Q: What does PBEsol+DMFT give for NbMnCoGa in F4̄3m?
A: The maximum long-time d-shell magnetic moment in the paramagnetic phase is 0.213 Bohr magnetons, the highest instantaneous on-site magnetic moment of the d electrons is 1.842 Bohr magnetons and the quasiparticle mass renormalization is 1.407.

Task: estimate the PBEsol+DMFT result for Mn₂AlO₆ in P3̄1m.
Answer: maximum long-time d-shell magnetic moment in the paramagnetic phase 2.498 Bohr magnetons and highest instantaneous on-site magnetic moment of the d electrons 2.842 Bohr magnetons

Task: estimate the PBEsol+DMFT result for a (101̄0) slab of CoNiAs in P6̄2m (5.2 Å thin film).
Answer: maximum long-time d-shell magnetic moment in the paramagnetic phase 0.586 Bohr magnetons, highest instantaneous on-site magnetic moment of the d electrons 1.494 Bohr magnetons and quasiparticle mass renormalization 1.915

Q: What does PBEsol+DMFT give for oxygen incorporated on the phosphorus sublattice (O_P) (next to 3 Hf and 3 Ti) in Hf₃TiBi₂P₂ in P3m1 (12.5% O substitution)?
A: The maximum long-time d-shell magnetic moment in the paramagnetic phase is 0.143 Bohr magnetons and the highest instantaneous on-site magnetic moment of the d electrons is 1.662 Bohr magnetons.

Q: What does PBEsol+DMFT give for CrB-type MnB?
A: The maximum long-time d-shell magnetic moment in the paramagnetic phase is 1.251 Bohr magnetons and the highest instantaneous on-site magnetic moment of the d electrons is 2.245 Bohr magnetons.

Q: What does PBEsol+DMFT give for CsFeF₄ in P4/nmm (remark: not the ground state)?
A: The maximum long-time d-shell magnetic moment in the paramagnetic phase is 4.800 Bohr magnetons and the highest instantaneous on-site magnetic moment of the d electrons is 4.819 Bohr magnetons.

Task: estimate the PBEsol+DMFT result for Lu substituting for Ti in TiRh3 in Pm-3m (25% Lu).
Answer: maximum long-time d-shell magnetic moment in the paramagnetic phase 0.086 Bohr magnetons and highest instantaneous on-site magnetic moment of the d electrons 1.545 Bohr magnetons

Q: What does PBEsol+DMFT give for a neutral cobalt-site vacancy (V_Co) (site 1 of 2) in Sc₄Co₃Ga in P4/mmm (32-site supercell)?
A: The maximum long-time d-shell magnetic moment in the paramagnetic phase is 0.333 Bohr magnetons and the highest instantaneous on-site magnetic moment of the d electrons is 1.437 Bohr magnetons.

Q: What does PBEsol+DMFT give for Co₄Ni₃Cu₃ in P3m1?
A: The maximum long-time d-shell magnetic moment in the paramagnetic phase is 0.967 Bohr magnetons and the highest instantaneous on-site magnetic moment of the d electrons is 1.643 Bohr magnetons.

Q: What does PBEsol+DMFT give for germanium incorporated on the aluminum sublattice (Ge_Al) in Ru₂FeAl in P4/mmm (substituted fraction x = 1/8)?
A: The maximum long-time d-shell magnetic moment in the paramagnetic phase is 2.408 Bohr magnetons and the highest instantaneous on-site magnetic moment of the d electrons is 2.691 Bohr magnetons.

Q: What does PBEsol+DMFT give for CoPTe in Pmn2₁?
A: The maximum long-time d-shell magnetic moment in the paramagnetic phase is 0.049 Bohr magnetons and the highest instantaneous on-site magnetic moment of the d electrons is 1.323 Bohr magnetons.

Q: What does PBEsol+DMFT give for Co in R3̄m?
A: The maximum long-time d-shell magnetic moment in the paramagnetic phase is 1.187 Bohr magnetons, the highest instantaneous on-site magnetic moment of the d electrons is 1.750 Bohr magnetons and the quasiparticle mass renormalization is 2.659.

Q: What does PBEsol+DMFT give for Ni₆Zn₂C in Fm3̄m?
A: The maximum long-time d-shell magnetic moment in the paramagnetic phase is 0.026 Bohr magnetons, the highest instantaneous on-site magnetic moment of the d electrons is 0.997 Bohr magnetons and the quasiparticle mass renormalization is 1.315.

Task: estimate the PBEsol+DMFT result for ScTi₂Co₃ in P4/mmm.
Answer: maximum long-time d-shell magnetic moment in the paramagnetic phase 0.416 Bohr magnetons and highest instantaneous on-site magnetic moment of the d electrons 1.620 Bohr magnetons

Task: estimate the PBEsol+DMFT result for VPtSe₄ in C2/m.
Answer: maximum long-time d-shell magnetic moment in the paramagnetic phase 1.116 Bohr magnetons, highest instantaneous on-site magnetic moment of the d electrons 2.013 Bohr magnetons and quasiparticle mass renormalization 2.886

Q: What does PBEsol+DMFT give for ruthenium incorporated on the germanium sublattice (Ru_Ge) in GeBi₄Te₇ in P3̄m1 (substituted fraction x = 1/4)?
A: The maximum long-time d-shell magnetic moment in the paramagnetic phase is 0.000 Bohr magnetons and the highest instantaneous on-site magnetic moment of the d electrons is 1.231 Bohr magnetons.

Q: What does PBEsol+DMFT give for Mn₄AgAu₃Cu₄Al₄ in P4̄3m?
A: The maximum long-time d-shell magnetic moment in the paramagnetic phase is 3.489 Bohr magnetons and the highest instantaneous on-site magnetic moment of the d electrons is 3.628 Bohr magnetons.

Q: What does PBEsol+DMFT give for TaCo2Al in Fm-3m?
A: The maximum long-time d-shell magnetic moment in the paramagnetic phase is 0.499 Bohr magnetons and the highest instantaneous on-site magnetic moment of the d electrons is 1.456 Bohr magnetons.

Task: estimate the PBEsol+DMFT result for bromine incorporated on the chlorine sublattice (Br_Cl) (site 2 of 2) in Ti₂HgCl₄ in P1̄ (substituted fraction x = 1/16).
Answer: maximum long-time d-shell magnetic moment in the paramagnetic phase 0.228 Bohr magnetons and highest instantaneous on-site magnetic moment of the d electrons 1.579 Bohr magnetons

Q: What does PBEsol+DMFT give for Hf2Nb2Se3STe4 in P1?
A: The maximum long-time d-shell magnetic moment in the paramagnetic phase is 0.277 Bohr magnetons, the highest instantaneous on-site magnetic moment of the d electrons is 1.749 Bohr magnetons and the quasiparticle mass renormalization is 1.145.

Q: What does PBEsol+DMFT give for silicon incorporated on the carbon sublattice (Si_C) (site 3 of 3) in Cu₂C₃S₃ in P1̄ (16.7% Si substitution)?
A: The maximum long-time d-shell magnetic moment in the paramagnetic phase is 0.036 Bohr magnetons and the highest instantaneous on-site magnetic moment of the d electrons is 0.433 Bohr magnetons.

Q: What does PBEsol+DMFT give for MgSc₂Ni in P4/mmm?
A: The maximum long-time d-shell magnetic moment in the paramagnetic phase is 0.080 Bohr magnetons, the highest instantaneous on-site magnetic moment of the d electrons is 1.025 Bohr magnetons and the quasiparticle mass renormalization is 1.097.

Task: estimate the PBEsol+DMFT result for Fe₄Pt₂Pd₃ in C2/m.
Answer: maximum long-time d-shell magnetic moment in the paramagnetic phase 2.802 Bohr magnetons and highest instantaneous on-site magnetic moment of the d electrons 2.952 Bohr magnetons

Q: What does PBEsol+DMFT give for Ca₂MnTaO₆ in P2₁/m?
A: The maximum long-time d-shell magnetic moment in the paramagnetic phase is 3.901 Bohr magnetons and the highest instantaneous on-site magnetic moment of the d electrons is 3.981 Bohr magnetons.

Q: What does PBEsol+DMFT give for molybdenum incorporated on the nickel sublattice (Mo_Ni) in 2H-BaNiO₃ (12.5% Mo substitution)?
A: The maximum long-time d-shell magnetic moment in the paramagnetic phase is 0.881 Bohr magnetons and the highest instantaneous on-site magnetic moment of the d electrons is 1.520 Bohr magnetons.

Task: estimate the PBEsol+DMFT result for P substituting for N (site 2 of 6) in Nb5V2CN6 in P3m1 (16.7% P).
Answer: maximum long-time d-shell magnetic moment in the paramagnetic phase 0.075 Bohr magnetons and highest instantaneous on-site magnetic moment of the d electrons 1.791 Bohr magnetons

Task: estimate the PBEsol+DMFT result for KTi2F7 in Cmmm.
Answer: maximum long-time d-shell magnetic moment in the paramagnetic phase 0.980 Bohr magnetons and highest instantaneous on-site magnetic moment of the d electrons 1.206 Bohr magnetons

Task: estimate the PBEsol+DMFT result for MoRu₅Co in P3m1.
Answer: maximum long-time d-shell magnetic moment in the paramagnetic phase 0.588 Bohr magnetons and highest instantaneous on-site magnetic moment of the d electrons 1.763 Bohr magnetons

Task: estimate the PBEsol+DMFT result for a (010) slab of MnAlB in C2/m (7.3 Å thin film).
Answer: maximum long-time d-shell magnetic moment in the paramagnetic phase 2.434 Bohr magnetons and highest instantaneous on-site magnetic moment of the d electrons 2.896 Bohr magnetons

Task: estimate the PBEsol+DMFT result for a (110) slab of NbNi₂Al in P4/mmm (5.9 Å thin film).
Answer: maximum long-time d-shell magnetic moment in the paramagnetic phase 0.170 Bohr magnetons, highest instantaneous on-site magnetic moment of the d electrons 1.795 Bohr magnetons and quasiparticle mass renormalization 1.249

Task: estimate the PBEsol+DMFT result for Ba₃La₆Co₂Cu in P3̄1m.
Answer: maximum long-time d-shell magnetic moment in the paramagnetic phase 0.050 Bohr magnetons, highest instantaneous on-site magnetic moment of the d electrons 1.387 Bohr magnetons and quasiparticle mass renormalization 1.012

Q: What does PBEsol+DMFT give for Ti₃AlO in Cmcm?
A: The maximum long-time d-shell magnetic moment in the paramagnetic phase is 0.175 Bohr magnetons, the highest instantaneous on-site magnetic moment of the d electrons is 1.631 Bohr magnetons and the quasiparticle mass renormalization is 1.245.